HSE06-D3(BJ)//r²SCAN+rVV10 with a CCSD(T) cluster correction predicts that the etch step (*O)2(*S)SiF + HF(g) + NH3(g) → (*O)2SiF2 + *SH + NH3(g) (HF breaking the Si-S back bond, with NH3 as the proton's relay; S in place of one of the site's O neighbours) on hydroxylated (101) face of α-cristobalite (SiO₂) bearing 4.9 Q³ silanols per nm² (1.63 nm² cell) (remark: not checked against measurements; a proton is already shared or passed in the adsorbed state) has an E_coads (both molecules before reaction, negative when bound) of -1.45 eV.
RPBE//r²SCAN+rVV10 predicts that the etch step (*N)3Si(NH2) + HF(g) + HF(g) → (*N)3SiF + HF(g) + NH3(g) (HF replacing NH2, with a second HF as the proton's relay) on amorphous Si₃N₄ substrate covered with NH₂ at 4.3 per nm² and NH at 4.3 per nm² (at the Si that starts bonded to N at 1.72, N at 1.75, N at 1.77 and N at 1.77 Å, whose 1.72 Å bond breaks, 1.16 nm² cell) (remark: not checked against measurements; a proton is already shared or passed in the adsorbed state; one patch of a glass that a learned potential made; one site of one small amorphous model; the surface is metastable, as it has a lower form) has an E_coads (both molecules before reaction, negative when bound) of -1.16 eV.